Computed values

formula  system  method  remark  result
GaN (wurtzite), Zn content 16.7% and Si content 16.7% of cation sites  (0001) layer, -2% biaxial strain, one quasi-random Ga₃₂Zn₈Si₈N₄₈ structure, lowest polarization-inversion path found with no constraint on the path, 48 formula units  HSE06 on r2SCAN+rVV10 geometries  not checked against measurements  switching barrier 112.1 meV per formula unit
amorphous In-Ga-Zn-O (In:Ga:Zn = 2:3:1)  Ga atom (bonded to 5 O; 2.58 Å from the defect) at interstitial H (charge +1; as a hydroxyl; nearest metals Ga at 2.6 Å, Ga at 2.6 Å, In at 2.7 Å, Zn at 2.8 Å and Ga at 2.8 Å)  LAK on r2SCAN geometries  such values missed their lab check; a learned potential made the glass; includes a lasting rearrangement of the glass; the sign means little, as η is near 1  quadrupole coupling C_Q of ⁷¹Ga -22.7 MHz